DFT results

the reaction Mo((CH3)3CN)2(N(CH3)2)2* → Mo(CH3C(CH2)(CH3)N)((CH3)3CN)(N(CH3)2)2* + H* on Mo(110) precovered with 3.4 C2H5 per nm² (1.75 nm² of surface per periodic cell) was studied in harmonic transition-state theory on RPBE//rev-vdW-DF2 (remark: the layer rearranges into a higher form than its reference, and a lower one may exist; may be too fast, as any rise to the separated fragments isn't counted; the reactant is unbound in this method, so this means little), where its log₁₀ of the forward rate constant k_f (s⁻¹) at 200 °C equals 3.9, its log₁₀ of the forward rate constant k_f (s⁻¹) at 300 °C equals 5.4 and its log₁₀ of the forward rate constant k_f (s⁻¹) at 400 °C equals 6.5.

Within scalar-relativistic Hartree-Fock, a free pair of neutral antimony and cesium atoms (lowest-energy state found, with respect to the isolated atoms) (remark: not checked against measurements) is found to have an interatomic potential energy U(r) at r = 2.4 Å of 3.715 eV, an interatomic potential energy U(r) at r = 2.6 Å of 2.189 eV, an interatomic potential energy U(r) at r = 2.8 Å of 1.006 eV and an interatomic potential energy U(r) at r = 3 Å of 0.344 eV.

Within HSE06 hybrid DFT, the Cl_S defect in freestanding single-layer 2H-MoS2 at +2% biaxial strain is found to have a lowest-energy charge state for a mid-gap Fermi level of 1 e, an upper limit of the stable charge-state range of 1 e and a smallest stable q (signed) of 0.00 e.

Within r2SCAN-D4//ωB97X-D3(BJ), the gas-phase ion-pair formation e⁻ + SiH3Me → SiH2Me⁺ + H⁻ + e⁻ (remark: not checked against measurements) is found to have a thermochemical threshold at 0 K of 10.58 eV.

Within LAK on r2SCAN geometries, an O atom (bonded to 1 In, 1 Ga and 1 Zn; to 2 In, 1 Ga and 1 Zn without the defect; 3.72 Å from the defect) at an O vacancy holding one H (charge +1; as H on metal; the missing O was bonded to 1 In and 2 Ga; nearest metals Ga at 1.9 Å, In at 2.0 Å, Ga at 2.9 Å, In at 3.1 Å and Zn at 3.3 Å) in amorphous In-Ga-Zn oxide (In:Ga:Zn = 1:2:1) (remark: such values missed their lab check; a learned potential made the glass; includes a lasting rearrangement of the glass; the sign means little, as η is near 1) is found to have a ¹⁷O QCC (C_Q) of -2.47 MHz.

The added Ga atom (originally bonded to 6 F) carrying 1 CH3 (the surface has 1 F fewer) on GaF3(01-12) with an extra GaF3 formula unit (simulation cell with a 2.01 nm² cross-section parallel to the surface) was studied in r2SCAN+rVV10, where its Bader charge of the Ga atom equals 1.83 e, its combined Bader charge of the ligands equals -0.25 e, its outward relaxation of the Ga atom equals 0.17 angstrom, its minimum Ga-surface bond length equals 1.94 angstrom and its number of surface atoms still bonded to the Ga atom equals 4.

Within r2SCAN meta-GGA, a Ga atom (with a share of the trapped electrons; neighbours O at 1.81, 1.83 and 1.97 Å; nearest metal Ga at 2.46 Å; 2.46 Å from the defect) at interstitial H (charge -1; as a hydroxyl; nearest metals Zn at 2.4 Å, Ga at 2.5 Å, In at 2.5 Å, In at 2.8 Å and Ga at 3.2 Å) in amorphous InGaZnO4 of low density (5.53 g/cm³) (remark: not checked against measurements; a learned potential made the glass; metals trap two of the electrons, and in HSE06 such forms are almost never as stable as charge +1; includes a lasting rearrangement of the glass; without the cell's charged background, about 0.2 eV higher per unit of positive charge; with the core hole its sign may differ) is found to have a Ga 1s binding energy shift in the initial-state approximation, relative to the Ga mean in the pristine film of 0.12 eV and a defect-induced initial-state shift in the Ga 1s binding energy of the same atom of 0.05 eV.

Within r2SCAN meta-GGA, (111) cleavage through a layer of substitutional W on Al sites in cubic Al (space group Fm-3m) (Γ_W = 3.63 nm⁻² (1 per 4 primitive 2D cells), cell charge q = 0, cut between atomic planes spaced by 2.30 Å, post-cleavage state with W on the geometry-optimized surface) is found to have a q_Bader(W) of -2.26 e, a shortest tungsten-aluminum distance of 2.646 angstrom and a height of tungsten relative to the outermost substrate atom of -0.26 angstrom.

a ferroelectric Pca2_1 Hf0.5Zr0.5O2(001) film sandwiched between Ti-terminated TiN(111) electrodes under short-circuit conditions (8 cation planes thick, ordered alloy, rock-salt TiN strained to fit the film, abrupt single-domain model, polarization counted from cubic fluorite, with 1/2 O added for each outermost cation at its top interface, at the bottom electrode) was studied in r2SCAN+rVV10 (remark: this method missed its lab check; includes any change in the interface's bonding), where its electron barrier change ΔΦ_n upon polarization switching (away from the electrode minus toward it) equals 0.37 eV, its ferroelectric modulation of the electron barrier height after scaling to a thick film (polarisation away from minus towards the electrode) equals 0.40 eV and its λ_eff of the electrode/film interface equals 0.033 angstrom.

Within r2SCAN meta-GGA, the (111) lamella of four hexagonal-stacked layers in cubic GaSb (gallium antimonide) (space group F-43m) (for the pair of interfaces, repeat distance 57 Å) (remark: not checked against measurements) is found to have a calculated reference band gap, defect-free bulk of 0.420 eV.

Within LAK on r2SCAN geometries, an O atom (bonded to 3 In and 1 Ga; 2.52 Å from the defect) at interstitial H (charge +1; as a hydroxyl; nearest metals In at 2.5 Å, In at 2.7 Å, In at 2.7 Å, In at 2.7 Å and Zn at 2.7 Å) in amorphous oxide with a metal composition of In:Ga:Zn = 2:2:1 (remark: such values missed their lab check; a learned potential made the glass; includes a lasting rearrangement of the glass; the sign means little, as η is near 1) is found to have a ¹⁷O QCC (C_Q) of -1.52 MHz.

Within rev-vdW-DF2, solid C2H4Cl6Si2 (SMILES Cl[Si](Cl)(Cl)CC[Si](Cl)(Cl)Cl) (molecular crystal, space group P21/c, 2 formula units per primitive cell) (remark: this method missed its lab check on differences between like compounds; melting and decomposition are ignored; this functional's sublimation energies depend on the pseudopotentials) is found to have a log10 vapour pressure (Pa) at 0 °C of -0.6, a log10 vapour pressure (Pa) at 25 °C of 0.8, a log10 vapour pressure (Pa) at 50 °C of 2.0, a log10 vapour pressure (Pa) at 100 °C of 3.8 and an equilibrium sublimation temperature at p = 1 Torr of 327 K.